At the RPBE//rev-vdW-DF2 level, the reaction ZrCp2Cl2* + H* → ZrCp2Cl* + HCl* on Al-terminated D023-ZrAl3(110) (remark: this method puts whole depositions too far uphill) shows a ΔE_r (each adsorbed species calculated separately) of 1.37 eV.
According to r²SCAN+rVV10//rev-vdW-DF2, Hf(NH₂)I₄* dissociation into HfI₄* and NH₂* on the Hf/N-terminated HfN(100) surface (remark: this method puts whole depositions too far uphill) has a ΔE_r (each adsorbed species calculated separately) of -0.12 eV.